First-principles data

- B3 MgS, temperature: 300, mass of: S, mass: 79.0: Boltzmann equation in r2SCAN+rVV10, with S's mass set to 79 share of the lattice thermal conductivity that is tunnelling between modes at 300 K by the Boltzmann equation in r2SCAN, with one element's mass changed 0.38 %, share of the heat-carrying phonons' scattering that is by four-phonon collisions at 300 K by the Boltzmann equation in r2SCAN, with one element's mass changed 14.8 %, free path beyond which half of the heat is carried at 300 K by the Boltzmann equation in r2SCAN, with one element's mass changed 89.6 nm, lattice thermal conductivity along a at 300 K by the Boltzmann equation in r2SCAN, with one element's mass changed 36.18 W/(m K), lattice thermal conductivity along b at 300 K by the Boltzmann equation in r2SCAN, with one element's mass changed 36.18 W/(m K), lattice thermal conductivity along c at 300 K by the Boltzmann equation in r2SCAN, with one element's mass changed 36.18 W/(m K)
- ScRbO₂ (R-3m, no. 166), temperature: 300, mass of: Sc, mass: 160.0: Boltzmann equation in r2SCAN, with Sc's mass set to 160 share of the lattice thermal conductivity that is tunnelling between modes at 300 K by the Boltzmann equation in r2SCAN, with one element's mass changed 1.71 %, share of the heat-carrying phonons' scattering that is by four-phonon collisions at 300 K by the Boltzmann equation in r2SCAN, with one element's mass changed 12.0 %, free path beyond which half of the heat is carried at 300 K by the Boltzmann equation in r2SCAN, with one element's mass changed 20.5 nm, lattice thermal conductivity along a at 300 K by the Boltzmann equation in r2SCAN, with one element's mass changed 10.53 W/(m K), lattice thermal conductivity along b at 300 K by the Boltzmann equation in r2SCAN, with one element's mass changed 10.53 W/(m K), lattice thermal conductivity along c at 300 K by the Boltzmann equation in r2SCAN, with one element's mass changed 5.80 W/(m K)
- chalcopyrite InLiTe₂, temperature: 300, mass of: Li, mass: 107.9: Boltzmann equation in r2SCAN+rVV10, with Li's mass set to 107.9 share of the lattice thermal conductivity that is tunnelling between modes at 300 K by the Boltzmann equation in r2SCAN, with one element's mass changed 3.00 %, share of the heat-carrying phonons' scattering that is by four-phonon collisions at 300 K by the Boltzmann equation in r2SCAN, with one element's mass changed 20.0 %, free path beyond which half of the heat is carried at 300 K by the Boltzmann equation in r2SCAN, with one element's mass changed 71.1 nm, lattice thermal conductivity along a at 300 K by the Boltzmann equation in r2SCAN, with one element's mass changed 2.32 W/(m K), lattice thermal conductivity along b at 300 K by the Boltzmann equation in r2SCAN, with one element's mass changed 2.32 W/(m K), lattice thermal conductivity along c at 300 K by the Boltzmann equation in r2SCAN, with one element's mass changed 2.98 W/(m K)
- ZnMg₄Se₅ (I-4, no. 82), temperature: 300, mass of: Zn, mass: 112.4: Boltzmann equation in r2SCAN+rVV10, with Zn's mass set to 112.4 share of the lattice thermal conductivity that is tunnelling between modes at 300 K by the Boltzmann equation in r2SCAN, with one element's mass changed 0.99 %, share of the heat-carrying phonons' scattering that is by four-phonon collisions at 300 K by the Boltzmann equation in r2SCAN, with one element's mass changed 11.7 %, free path beyond which half of the heat is carried at 300 K by the Boltzmann equation in r2SCAN, with one element's mass changed 153.7 nm, lattice thermal conductivity along a at 300 K by the Boltzmann equation in r2SCAN, with one element's mass changed 9.68 W/(m K), lattice thermal conductivity along b at 300 K by the Boltzmann equation in r2SCAN, with one element's mass changed 9.68 W/(m K), lattice thermal conductivity along c at 300 K by the Boltzmann equation in r2SCAN, with one element's mass changed 8.99 W/(m K)
- W₈Sn₅O₂₂ (P6₃/m, no. 176), temperature: 300, mass of: W, mass: 297.0: Boltzmann equation in r2SCAN, with W's mass set to 297 share of the lattice thermal conductivity that is tunnelling between modes at 300 K by the Boltzmann equation in r2SCAN, with one element's mass changed 9.22 %, share of the heat-carrying phonons' scattering that is by four-phonon collisions at 300 K by the Boltzmann equation in r2SCAN, with one element's mass changed 10.7 %, free path beyond which half of the heat is carried at 300 K by the Boltzmann equation in r2SCAN, with one element's mass changed 85.3 nm, lattice thermal conductivity along a at 300 K by the Boltzmann equation in r2SCAN, with one element's mass changed 3.66 W/(m K), lattice thermal conductivity along b at 300 K by the Boltzmann equation in r2SCAN, with one element's mass changed 3.66 W/(m K), lattice thermal conductivity along c at 300 K by the Boltzmann equation in r2SCAN, with one element's mass changed 2.14 W/(m K)
- Pd₂CsO₃ (R-3m, no. 166), temperature: 300, grain: 20, mass of: Cs, mass: 23.0: Boltzmann equation in r2SCAN, with Cs's mass set to 23 share of the lattice thermal conductivity that is tunnelling between modes at 300 K by the Boltzmann equation in r2SCAN, with one element's mass changed 1.93 %, share of the heat-carrying phonons' scattering that is by four-phonon collisions at 300 K by the Boltzmann equation in r2SCAN, with one element's mass changed 8.1 %, free path beyond which half of the heat is carried at 300 K by the Boltzmann equation in r2SCAN, with one element's mass changed 60.6 nm, lattice thermal conductivity along a at 300 K by the Boltzmann equation in r2SCAN, with one element's mass changed 15.85 W/(m K), lattice thermal conductivity along b at 300 K by the Boltzmann equation in r2SCAN, with one element's mass changed 15.85 W/(m K), lattice thermal conductivity along c at 300 K by the Boltzmann equation in r2SCAN, with one element's mass changed 3.16 W/(m K)
- Sc₂CaO₄ (Pnma, no. 62), temperature: 300, mass of: Ca, mass: 157.2: Boltzmann equation in r2SCAN, with Ca's mass set to 157.2 share of the lattice thermal conductivity that is tunnelling between modes at 300 K by the Boltzmann equation in r2SCAN, with one element's mass changed 9.72 %, share of the heat-carrying phonons' scattering that is by four-phonon collisions at 300 K by the Boltzmann equation in r2SCAN, with one element's mass changed 7.7 %, free path beyond which half of the heat is carried at 300 K by the Boltzmann equation in r2SCAN, with one element's mass changed 11.6 nm, lattice thermal conductivity along a at 300 K by the Boltzmann equation in r2SCAN, with one element's mass changed 3.97 W/(m K), lattice thermal conductivity along b at 300 K by the Boltzmann equation in r2SCAN, with one element's mass changed 9.20 W/(m K), lattice thermal conductivity along c at 300 K by the Boltzmann equation in r2SCAN, with one element's mass changed 3.10 W/(m K)
- Cu2BeSiTe4 (I-4), temperature: 300, mass of: Cu, mass: 107.9: Boltzmann equation in r2SCAN+rVV10, with Cu's mass set to 107.9 share of the lattice thermal conductivity that is tunnelling between modes at 300 K by the Boltzmann equation in r2SCAN, with one element's mass changed 0.77 %, share of the heat-carrying phonons' scattering that is by four-phonon collisions at 300 K by the Boltzmann equation in r2SCAN, with one element's mass changed 11.8 %, free path beyond which half of the heat is carried at 300 K by the Boltzmann equation in r2SCAN, with one element's mass changed 169.3 nm, lattice thermal conductivity along a at 300 K by the Boltzmann equation in r2SCAN, with one element's mass changed 7.65 W/(m K), lattice thermal conductivity along b at 300 K by the Boltzmann equation in r2SCAN, with one element's mass changed 7.65 W/(m K), lattice thermal conductivity along c at 300 K by the Boltzmann equation in r2SCAN, with one element's mass changed 7.41 W/(m K)
- Ga₂Cd₄HgSe₈ (I-4m2, no. 119), temperature: 300, mass of: Hg, mass: 112.4: Boltzmann equation in r2SCAN+rVV10, with Hg's mass set to 112.4 share of the lattice thermal conductivity that is tunnelling between modes at 300 K by the Boltzmann equation in r2SCAN, with one element's mass changed 6.07 %, share of the heat-carrying phonons' scattering that is by four-phonon collisions at 300 K by the Boltzmann equation in r2SCAN, with one element's mass changed 21.5 %, free path beyond which half of the heat is carried at 300 K by the Boltzmann equation in r2SCAN, with one element's mass changed 61.4 nm, lattice thermal conductivity along a at 300 K by the Boltzmann equation in r2SCAN, with one element's mass changed 1.93 W/(m K), lattice thermal conductivity along b at 300 K by the Boltzmann equation in r2SCAN, with one element's mass changed 1.93 W/(m K), lattice thermal conductivity along c at 300 K by the Boltzmann equation in r2SCAN, with one element's mass changed 2.41 W/(m K)
- LaCN₂F (Cmcm, no. 63), temperature: 300, mass of: F, mass: 1.0: Boltzmann equation in r2SCAN, with F's mass set to 1 share of the lattice thermal conductivity that is tunnelling between modes at 300 K by the Boltzmann equation in r2SCAN, with one element's mass changed 3.27 %, share of the heat-carrying phonons' scattering that is by four-phonon collisions at 300 K by the Boltzmann equation in r2SCAN, with one element's mass changed 13.7 %, free path beyond which half of the heat is carried at 300 K by the Boltzmann equation in r2SCAN, with one element's mass changed 22.2 nm, lattice thermal conductivity along a at 300 K by the Boltzmann equation in r2SCAN, with one element's mass changed 6.59 W/(m K), lattice thermal conductivity along b at 300 K by the Boltzmann equation in r2SCAN, with one element's mass changed 5.98 W/(m K), lattice thermal conductivity along c at 300 K by the Boltzmann equation in r2SCAN, with one element's mass changed 5.57 W/(m K)
- SnMgCu₂Te₄ (I-42m, no. 121), temperature: 300, mass of: Te, mass: 32.0: Boltzmann equation in r2SCAN, with Te's mass set to 32 share of the lattice thermal conductivity that is tunnelling between modes at 300 K by the Boltzmann equation in r2SCAN, with one element's mass changed 1.42 %, share of the heat-carrying phonons' scattering that is by four-phonon collisions at 300 K by the Boltzmann equation in r2SCAN, with one element's mass changed 20.2 %, free path beyond which half of the heat is carried at 300 K by the Boltzmann equation in r2SCAN, with one element's mass changed 139.9 nm, lattice thermal conductivity along a at 300 K by the Boltzmann equation in r2SCAN, with one element's mass changed 7.23 W/(m K), lattice thermal conductivity along b at 300 K by the Boltzmann equation in r2SCAN, with one element's mass changed 7.23 W/(m K), lattice thermal conductivity along c at 300 K by the Boltzmann equation in r2SCAN, with one element's mass changed 6.26 W/(m K)
- MoLa₆O₁₂ (R-3, no. 148), temperature: 300, mass of: Mo, mass: 183.8: Boltzmann equation in r2SCAN, with Mo's mass set to 183.8 share of the lattice thermal conductivity that is tunnelling between modes at 300 K by the Boltzmann equation in r2SCAN, with one element's mass changed 14.23 %, share of the heat-carrying phonons' scattering that is by four-phonon collisions at 300 K by the Boltzmann equation in r2SCAN, with one element's mass changed 5.5 %, free path beyond which half of the heat is carried at 300 K by the Boltzmann equation in r2SCAN, with one element's mass changed 29.4 nm, lattice thermal conductivity along a at 300 K by the Boltzmann equation in r2SCAN, with one element's mass changed 2.92 W/(m K), lattice thermal conductivity along b at 300 K by the Boltzmann equation in r2SCAN, with one element's mass changed 2.92 W/(m K), lattice thermal conductivity along c at 300 K by the Boltzmann equation in r2SCAN, with one element's mass changed 3.75 W/(m K)
- InCdPS (R3m, no. 160), temperature: 300, mass of: Cd, mass: 65.4: Boltzmann equation in r2SCAN, with Cd's mass set to 65.4 share of the lattice thermal conductivity that is tunnelling between modes at 300 K by the Boltzmann equation in r2SCAN, with one element's mass changed 0.34 %, share of the heat-carrying phonons' scattering that is by four-phonon collisions at 300 K by the Boltzmann equation in r2SCAN, with one element's mass changed 26.6 %, free path beyond which half of the heat is carried at 300 K by the Boltzmann equation in r2SCAN, with one element's mass changed 333.6 nm, lattice thermal conductivity along a at 300 K by the Boltzmann equation in r2SCAN, with one element's mass changed 25.70 W/(m K), lattice thermal conductivity along b at 300 K by the Boltzmann equation in r2SCAN, with one element's mass changed 25.70 W/(m K), lattice thermal conductivity along c at 300 K by the Boltzmann equation in r2SCAN, with one element's mass changed 23.13 W/(m K)
- ZnCu₂SiTeS₃ (Cm, no. 8), temperature: 300, mass of: Si, mass: 72.6: Boltzmann equation in r2SCAN, with Si's mass set to 72.6 share of the lattice thermal conductivity that is tunnelling between modes at 300 K by the Boltzmann equation in r2SCAN, with one element's mass changed 1.87 %, share of the heat-carrying phonons' scattering that is by four-phonon collisions at 300 K by the Boltzmann equation in r2SCAN, with one element's mass changed 13.5 %, free path beyond which half of the heat is carried at 300 K by the Boltzmann equation in r2SCAN, with one element's mass changed 134.3 nm, lattice thermal conductivity along a at 300 K by the Boltzmann equation in r2SCAN, with one element's mass changed 7.13 W/(m K), lattice thermal conductivity along b at 300 K by the Boltzmann equation in r2SCAN, with one element's mass changed 5.36 W/(m K), lattice thermal conductivity along c at 300 K by the Boltzmann equation in r2SCAN, with one element's mass changed 6.37 W/(m K)
- Al₄CdO₇ (C2/c, no. 15), temperature: 300, mass of: Cd, mass: 207.0: Boltzmann equation in r2SCAN, with Cd's mass set to 207 share of the lattice thermal conductivity that is tunnelling between modes at 300 K by the Boltzmann equation in r2SCAN, with one element's mass changed 7.32 %, share of the heat-carrying phonons' scattering that is by four-phonon collisions at 300 K by the Boltzmann equation in r2SCAN, with one element's mass changed 5.2 %, free path beyond which half of the heat is carried at 300 K by the Boltzmann equation in r2SCAN, with one element's mass changed 59.7 nm, lattice thermal conductivity along a at 300 K by the Boltzmann equation in r2SCAN, with one element's mass changed 6.55 W/(m K), lattice thermal conductivity along b at 300 K by the Boltzmann equation in r2SCAN, with one element's mass changed 6.77 W/(m K), lattice thermal conductivity along c at 300 K by the Boltzmann equation in r2SCAN, with one element's mass changed 9.31 W/(m K)
- Ga₂CuLiTe₄ (I-4, no. 82), temperature: 300, mass of: Li, mass: 108.0: Boltzmann equation in r2SCAN+rVV10, with Li's mass set to 108 share of the lattice thermal conductivity that is tunnelling between modes at 300 K by the Boltzmann equation in r2SCAN, with one element's mass changed 2.00 %, share of the heat-carrying phonons' scattering that is by four-phonon collisions at 300 K by the Boltzmann equation in r2SCAN, with one element's mass changed 14.0 %, free path beyond which half of the heat is carried at 300 K by the Boltzmann equation in r2SCAN, with one element's mass changed 131.0 nm, lattice thermal conductivity along a at 300 K by the Boltzmann equation in r2SCAN, with one element's mass changed 4.39 W/(m K), lattice thermal conductivity along b at 300 K by the Boltzmann equation in r2SCAN, with one element's mass changed 4.39 W/(m K), lattice thermal conductivity along c at 300 K by the Boltzmann equation in r2SCAN, with one element's mass changed 4.41 W/(m K)
- ZrSbO4 (P-1), temperature: 300, mass of: Sb, mass: 209.0: Boltzmann equation in r2SCAN, with Sb's mass set to 209 share of the lattice thermal conductivity that is tunnelling between modes at 300 K by the Boltzmann equation in r2SCAN, with one element's mass changed 30.60 %, share of the heat-carrying phonons' scattering that is by four-phonon collisions at 300 K by the Boltzmann equation in r2SCAN, with one element's mass changed 20.0 %, free path beyond which half of the heat is carried at 300 K by the Boltzmann equation in r2SCAN, with one element's mass changed 8.7 nm, lattice thermal conductivity along a at 300 K by the Boltzmann equation in r2SCAN, with one element's mass changed 1.98 W/(m K), lattice thermal conductivity along b at 300 K by the Boltzmann equation in r2SCAN, with one element's mass changed 1.73 W/(m K), lattice thermal conductivity along c at 300 K by the Boltzmann equation in r2SCAN, with one element's mass changed 1.70 W/(m K)
- CdCu₂SiS₄ (Pmn2₁, no. 31), temperature: 300, mass of: Si, mass: 118.7: Boltzmann equation in r2SCAN, with Si's mass set to 118.7 share of the lattice thermal conductivity that is tunnelling between modes at 300 K by the Boltzmann equation in r2SCAN, with one element's mass changed 3.00 %, share of the heat-carrying phonons' scattering that is by four-phonon collisions at 300 K by the Boltzmann equation in r2SCAN, with one element's mass changed 14.0 %, free path beyond which half of the heat is carried at 300 K by the Boltzmann equation in r2SCAN, with one element's mass changed 140.1 nm, lattice thermal conductivity along a at 300 K by the Boltzmann equation in r2SCAN, with one element's mass changed 4.64 W/(m K), lattice thermal conductivity along b at 300 K by the Boltzmann equation in r2SCAN, with one element's mass changed 3.89 W/(m K), lattice thermal conductivity along c at 300 K by the Boltzmann equation in r2SCAN, with one element's mass changed 5.09 W/(m K)
- BeCdSn2P4 (I-4), temperature: 300, mass of: Be, mass: 300.0: Boltzmann equation in r2SCAN+rVV10, with Be's mass set to 300 share of the lattice thermal conductivity that is tunnelling between modes at 300 K by the Boltzmann equation in r2SCAN, with one element's mass changed 0.30 %, share of the heat-carrying phonons' scattering that is by four-phonon collisions at 300 K by the Boltzmann equation in r2SCAN, with one element's mass changed 8.5 %, free path beyond which half of the heat is carried at 300 K by the Boltzmann equation in r2SCAN, with one element's mass changed 225.4 nm, lattice thermal conductivity along a at 300 K by the Boltzmann equation in r2SCAN, with one element's mass changed 14.43 W/(m K), lattice thermal conductivity along b at 300 K by the Boltzmann equation in r2SCAN, with one element's mass changed 14.43 W/(m K), lattice thermal conductivity along c at 300 K by the Boltzmann equation in r2SCAN, with one element's mass changed 13.69 W/(m K)
- YNaSe₂ (R-3m, no. 166), temperature: 300, mass of: Y, mass: 150.4: Boltzmann equation in r2SCAN, with Y's mass set to 150.4 share of the lattice thermal conductivity that is tunnelling between modes at 300 K by the Boltzmann equation in r2SCAN, with one element's mass changed 3.00 %, share of the heat-carrying phonons' scattering that is by four-phonon collisions at 300 K by the Boltzmann equation in r2SCAN, with one element's mass changed 13.0 %, free path beyond which half of the heat is carried at 300 K by the Boltzmann equation in r2SCAN, with one element's mass changed 18.2 nm, lattice thermal conductivity along a at 300 K by the Boltzmann equation in r2SCAN, with one element's mass changed 4.65 W/(m K), lattice thermal conductivity along b at 300 K by the Boltzmann equation in r2SCAN, with one element's mass changed 4.65 W/(m K), lattice thermal conductivity along c at 300 K by the Boltzmann equation in r2SCAN, with one element's mass changed 1.41 W/(m K)
- stannite CdCu₂SiTe₄ (I-42m, no. 121), temperature: 300, mass of: Cd, mass: 65.4: Boltzmann equation in r2SCAN, with Cd's mass set to 65.4 share of the lattice thermal conductivity that is tunnelling between modes at 300 K by the Boltzmann equation in r2SCAN, with one element's mass changed 1.81 %, share of the heat-carrying phonons' scattering that is by four-phonon collisions at 300 K by the Boltzmann equation in r2SCAN, with one element's mass changed 16.7 %, free path beyond which half of the heat is carried at 300 K by the Boltzmann equation in r2SCAN, with one element's mass changed 104.1 nm, lattice thermal conductivity along a at 300 K by the Boltzmann equation in r2SCAN, with one element's mass changed 6.03 W/(m K), lattice thermal conductivity along b at 300 K by the Boltzmann equation in r2SCAN, with one element's mass changed 6.03 W/(m K), lattice thermal conductivity along c at 300 K by the Boltzmann equation in r2SCAN, with one element's mass changed 4.51 W/(m K)
- InZnAgSe₃ (Cm, no. 8), temperature: 300, mass of: Se, mass: 127.6: Boltzmann equation in r2SCAN+rVV10, with Se's mass set to 127.6 share of the lattice thermal conductivity that is tunnelling between modes at 300 K by the Boltzmann equation in r2SCAN, with one element's mass changed 6.58 %, share of the heat-carrying phonons' scattering that is by four-phonon collisions at 300 K by the Boltzmann equation in r2SCAN, with one element's mass changed 37.5 %, free path beyond which half of the heat is carried at 300 K by the Boltzmann equation in r2SCAN, with one element's mass changed 14.4 nm, lattice thermal conductivity along a at 300 K by the Boltzmann equation in r2SCAN, with one element's mass changed 1.30 W/(m K), lattice thermal conductivity along b at 300 K by the Boltzmann equation in r2SCAN, with one element's mass changed 1.66 W/(m K), lattice thermal conductivity along c at 300 K by the Boltzmann equation in r2SCAN, with one element's mass changed 1.16 W/(m K)
- Cd4Te3Se (Pmm2), temperature: 300, mass of: Cd, mass: 24.3: Boltzmann equation in r2SCAN+rVV10, with Cd's mass set to 24.3 share of the lattice thermal conductivity that is tunnelling between modes at 300 K by the Boltzmann equation in r2SCAN, with one element's mass changed 1.97 %, share of the heat-carrying phonons' scattering that is by four-phonon collisions at 300 K by the Boltzmann equation in r2SCAN, with one element's mass changed 26.6 %, free path beyond which half of the heat is carried at 300 K by the Boltzmann equation in r2SCAN, with one element's mass changed 118.2 nm, lattice thermal conductivity along a at 300 K by the Boltzmann equation in r2SCAN, with one element's mass changed 5.36 W/(m K), lattice thermal conductivity along b at 300 K by the Boltzmann equation in r2SCAN, with one element's mass changed 4.49 W/(m K), lattice thermal conductivity along c at 300 K by the Boltzmann equation in r2SCAN, with one element's mass changed 4.90 W/(m K)
- Mo₂Hg₂O₇ (P-1, no. 2), temperature: 300, mass of: Hg, mass: 107.9: Boltzmann equation in r2SCAN, with Hg's mass set to 107.9 share of the lattice thermal conductivity that is tunnelling between modes at 300 K by the Boltzmann equation in r2SCAN, with one element's mass changed 18.84 %, share of the heat-carrying phonons' scattering that is by four-phonon collisions at 300 K by the Boltzmann equation in r2SCAN, with one element's mass changed 18.7 %, free path beyond which half of the heat is carried at 300 K by the Boltzmann equation in r2SCAN, with one element's mass changed 9.0 nm, lattice thermal conductivity along a at 300 K by the Boltzmann equation in r2SCAN, with one element's mass changed 2.89 W/(m K), lattice thermal conductivity along b at 300 K by the Boltzmann equation in r2SCAN, with one element's mass changed 2.04 W/(m K), lattice thermal conductivity along c at 300 K by the Boltzmann equation in r2SCAN, with one element's mass changed 2.68 W/(m K)
- Ag3Ga3SiSe8 (P-4), temperature: 300, mass of: Se, mass: 32.1: Boltzmann equation in r2SCAN, with Se's mass set to 32.1 share of the lattice thermal conductivity that is tunnelling between modes at 300 K by the Boltzmann equation in r2SCAN, with one element's mass changed 14.83 %, share of the heat-carrying phonons' scattering that is by four-phonon collisions at 300 K by the Boltzmann equation in r2SCAN, with one element's mass changed 32.0 %, free path beyond which half of the heat is carried at 300 K by the Boltzmann equation in r2SCAN, with one element's mass changed 26.1 nm, lattice thermal conductivity along a at 300 K by the Boltzmann equation in r2SCAN, with one element's mass changed 0.88 W/(m K), lattice thermal conductivity along b at 300 K by the Boltzmann equation in r2SCAN, with one element's mass changed 0.88 W/(m K), lattice thermal conductivity along c at 300 K by the Boltzmann equation in r2SCAN, with one element's mass changed 0.72 W/(m K)
- Cs2Mg3Te4 (Ibam), temperature: 300, mass of: Mg, mass: 112.4: Boltzmann equation in r2SCAN+rVV10, with Mg's mass set to 112.4 share of the lattice thermal conductivity that is tunnelling between modes at 300 K by the Boltzmann equation in r2SCAN, with one element's mass changed 13.00 %, share of the heat-carrying phonons' scattering that is by four-phonon collisions at 300 K by the Boltzmann equation in r2SCAN, with one element's mass changed 14.4 %, free path beyond which half of the heat is carried at 300 K by the Boltzmann equation in r2SCAN, with one element's mass changed 14.2 nm, lattice thermal conductivity along a at 300 K by the Boltzmann equation in r2SCAN, with one element's mass changed 0.88 W/(m K), lattice thermal conductivity along b at 300 K by the Boltzmann equation in r2SCAN, with one element's mass changed 0.79 W/(m K), lattice thermal conductivity along c at 300 K by the Boltzmann equation in r2SCAN, with one element's mass changed 0.56 W/(m K)
- Hg2CdZnS4 (I-42m), temperature: 300, mass of: Hg, mass: 89.0: Boltzmann equation in r2SCAN, with Hg's mass set to 89 share of the lattice thermal conductivity that is tunnelling between modes at 300 K by the Boltzmann equation in r2SCAN, with one element's mass changed 9.64 %, share of the heat-carrying phonons' scattering that is by four-phonon collisions at 300 K by the Boltzmann equation in r2SCAN, with one element's mass changed 41.4 %, free path beyond which half of the heat is carried at 300 K by the Boltzmann equation in r2SCAN, with one element's mass changed 13.9 nm, lattice thermal conductivity along a at 300 K by the Boltzmann equation in r2SCAN, with one element's mass changed 1.61 W/(m K), lattice thermal conductivity along b at 300 K by the Boltzmann equation in r2SCAN, with one element's mass changed 1.61 W/(m K), lattice thermal conductivity along c at 300 K by the Boltzmann equation in r2SCAN, with one element's mass changed 1.30 W/(m K)
- AlSiO₃ (P-31m, no. 162), temperature: 300, mass of: Al, mass: 69.7: Boltzmann equation in r2SCAN, with Al's mass set to 69.7 share of the lattice thermal conductivity that is tunnelling between modes at 300 K by the Boltzmann equation in r2SCAN, with one element's mass changed 1.00 %, share of the heat-carrying phonons' scattering that is by four-phonon collisions at 300 K by the Boltzmann equation in r2SCAN, with one element's mass changed 2.0 %, free path beyond which half of the heat is carried at 300 K by the Boltzmann equation in r2SCAN, with one element's mass changed 283.1 nm, lattice thermal conductivity along a at 300 K by the Boltzmann equation in r2SCAN, with one element's mass changed 64.00 W/(m K), lattice thermal conductivity along b at 300 K by the Boltzmann equation in r2SCAN, with one element's mass changed 64.00 W/(m K), lattice thermal conductivity along c at 300 K by the Boltzmann equation in r2SCAN, with one element's mass changed 33.57 W/(m K)
- HgZn2Te3 (Imm2), temperature: 300, mass of: Hg, mass: 65.4: Boltzmann equation in r2SCAN, with Hg's mass set to 65.4 share of the lattice thermal conductivity that is tunnelling between modes at 300 K by the Boltzmann equation in r2SCAN, with one element's mass changed 2.39 %, share of the heat-carrying phonons' scattering that is by four-phonon collisions at 300 K by the Boltzmann equation in r2SCAN, with one element's mass changed 29.9 %, free path beyond which half of the heat is carried at 300 K by the Boltzmann equation in r2SCAN, with one element's mass changed 96.8 nm, lattice thermal conductivity along a at 300 K by the Boltzmann equation in r2SCAN, with one element's mass changed 3.95 W/(m K), lattice thermal conductivity along b at 300 K by the Boltzmann equation in r2SCAN, with one element's mass changed 4.71 W/(m K), lattice thermal conductivity along c at 300 K by the Boltzmann equation in r2SCAN, with one element's mass changed 4.07 W/(m K)
- Ba2SnSe3F2 (Pnma), temperature: 300, mass of: Ba, mass: 300.0: Boltzmann equation in r2SCAN, with Ba's mass set to 300 share of the lattice thermal conductivity that is tunnelling between modes at 300 K by the Boltzmann equation in r2SCAN, with one element's mass changed 10.83 %, share of the heat-carrying phonons' scattering that is by four-phonon collisions at 300 K by the Boltzmann equation in r2SCAN, with one element's mass changed 6.5 %, free path beyond which half of the heat is carried at 300 K by the Boltzmann equation in r2SCAN, with one element's mass changed 20.7 nm, lattice thermal conductivity along a at 300 K by the Boltzmann equation in r2SCAN, with one element's mass changed 1.57 W/(m K), lattice thermal conductivity along b at 300 K by the Boltzmann equation in r2SCAN, with one element's mass changed 1.21 W/(m K), lattice thermal conductivity along c at 300 K by the Boltzmann equation in r2SCAN, with one element's mass changed 1.19 W/(m K)
- HgMgS₂ (P-4m2, no. 115), temperature: 300, mass of: Hg, mass: 65.4: Boltzmann equation in r2SCAN, with Hg's mass set to 65.4 share of the lattice thermal conductivity that is tunnelling between modes at 300 K by the Boltzmann equation in r2SCAN, with one element's mass changed 5.00 %, share of the heat-carrying phonons' scattering that is by four-phonon collisions at 300 K by the Boltzmann equation in r2SCAN, with one element's mass changed 33.0 %, free path beyond which half of the heat is carried at 300 K by the Boltzmann equation in r2SCAN, with one element's mass changed 11.4 nm, lattice thermal conductivity along a at 300 K by the Boltzmann equation in r2SCAN, with one element's mass changed 3.63 W/(m K), lattice thermal conductivity along b at 300 K by the Boltzmann equation in r2SCAN, with one element's mass changed 3.63 W/(m K), lattice thermal conductivity along c at 300 K by the Boltzmann equation in r2SCAN, with one element's mass changed 2.31 W/(m K)
- Li3AlH6 (R-3), temperature: 300, mass of: H, mass: 16.0: Boltzmann equation in r2SCAN, with H's mass set to 16 share of the lattice thermal conductivity that is tunnelling between modes at 300 K by the Boltzmann equation in r2SCAN, with one element's mass changed 22.00 %, share of the heat-carrying phonons' scattering that is by four-phonon collisions at 300 K by the Boltzmann equation in r2SCAN, with one element's mass changed 10.0 %, free path beyond which half of the heat is carried at 300 K by the Boltzmann equation in r2SCAN, with one element's mass changed 21.2 nm, lattice thermal conductivity along a at 300 K by the Boltzmann equation in r2SCAN, with one element's mass changed 3.15 W/(m K), lattice thermal conductivity along b at 300 K by the Boltzmann equation in r2SCAN, with one element's mass changed 3.15 W/(m K), lattice thermal conductivity along c at 300 K by the Boltzmann equation in r2SCAN, with one element's mass changed 3.38 W/(m K)